NiCo3Ti2SiGe3 (P1), -2% [100] uniaxial strain by DFT (r2SCAN) => cell volume per atom 13 A^3/atom
Ga2Mg5Bi (I4/mmm), +1.6% biaxial strain in the (001) plane by r2SCAN+rVV10 => mean density of states in a window of roughly ±0.2 eV centred on EF 0.376 states/eV per atom
LaCeCu2Si2 (P-6m2) by DFT (PBEsol) => enthalpy of formation -0.6 eV atom⁻¹
AlFeU (P-62m) by PET-OMat-S (machine-learned potential) => enthalpy of formation -0.2 eV atom⁻¹ [observed: formation enthalpy = -74.1 kJ/mol (high-temperature calorimetry)]
Fe4UC4 (I4/m) by optB88-vdW => mean density of states in a window of roughly ±0.2 eV centred on EF 0.981 states/eV per atom, spin polarization near the Fermi level 30.10 %, largest local spin magnetic moment μ_spin 1.023 μ_B
AgSnBi (Cm) by DFT (PBEsol) => average of the 6 shortest interatomic distances from the Ag site 2.954 Å
BiCa8SbTe4Br2 (C222) by MGGAC => theoretical Eg (direct) 1.156 eV
MnH2 (manganese dihydride) (I4/mmm), 15 GPa by DFT (r2SCAN) (remark: not the ground state) => cell volume per atom 6 A^3/atom
CuBiO2 (P21/m) by DFT (PBEsol) => cell volume per atom 16 A^3/atom
Zr4Co3NiSi4 (I-42m), +0.5% biaxial strain in the (001) plane by DFT (PBEsol) => mean density of states in a window of roughly ±0.4 eV centred on EF 1.155 states/eV per atom, strain energy Es 0.597 meV per atom, average in-plane stress (tensile positive) 1.360 GPa
Hg3STe2 (P3m1) by DFT (PBEsol) => elastic constant C44 11.18 GPa, polycrystalline Poisson's ratio ν (Hill average) 0.367, longitudinal wave velocity of the polycrystalline aggregate 2.825 km s⁻¹, speed of sound (shear waves, polycrystal) 1.295 km s⁻¹, θD from the mean sound velocity 137.5 K
ordered Hf0.75Zr0.25O2 (I-42m), (001) biaxial strain, ε = +2% by DFT (PBEsol) (remark: without LO-TO splitting) => highest Γ-point phonon frequency 666 cm^-1
ZnCd2S2Se (P3m1), 1.5 GPa by DFT (r2SCAN) => cell volume per atom 24 A^3/atom
Al4AgMgBa2 (C2/m), uniaxial ε_[010] = +1.6%, ε⊥ = 0 by DFT (r2SCAN) (remark: doubtful: the k-mesh, or the interpolation on it, may be too coarse) => minimum first-shell coordination distance d_min of Ag 2.658 Å, d_max from Ag to its first coordination shell 2.696 Å
Al8Cu3NiRu4 (Amm2) by optPBE-vdW => cell volume per atom 13 A^3/atom
Cu2AgCo2 (R-3m) by DFT (PBEsol) => mean density of states in a window of roughly ±0.2 eV centred on EF 0.926 states/eV per atom, spin polarization near the Fermi level -65.16 %, largest local spin magnetic moment μ_spin 1.626 μ_B
SbGaSe2Te (Cm) by rev-vdW-DF2 => enthalpy of formation -0.3 eV atom⁻¹
ordered Cd0.75Hg0.25S (R3m), (11-20) biaxial strain, ε = +3% by DFT (r2SCAN) => cell volume per atom 26 A^3/atom
ScHfNO2 (I212121), +2% biaxial strain in the (001) plane by DFT-LDA => hole effective mass (harmonic mean over directions) 0.937 m_e
Co5Pd2Pt2 (C2/m) by MACE-MPA-0 (machine-learned potential) => Voigt–Reuss–Hill shear modulus 90.91 GPa, polycrystalline Young's modulus (Hill) 237.3 GPa, polycrystalline Poisson's ratio ν (Hill average) 0.305, longitudinal wave velocity of the polycrystalline aggregate 5.084 km s⁻¹, speed of sound (shear waves, polycrystal) 2.691 km s⁻¹, θD from the mean sound velocity 379.0 K
C4H9PO4Se (Pc) by r2SCAN+D3(BJ) => cell volume per atom 11 A^3/atom
MoTa3N2 (P3m1), (0001) biaxial strain, ε = +3% by HISS+SOC => mean density of states in a window of roughly ±0.2 eV centred on EF 0.406 states/eV per atom, strain energy Es 23.43 meV per atom, average in-plane stress (tensile positive) 9.435 GPa
Nb2MoAl7Co (Cm) by HISS => theoretical band gap Eg 0.0 eV
V2NbIr3 (P4/mmm) by SevenNet-0 (machine-learned potential) => lowest q = 0 optical phonon frequency ν_opt (minus sign if imaginary) 52.32 cm^-1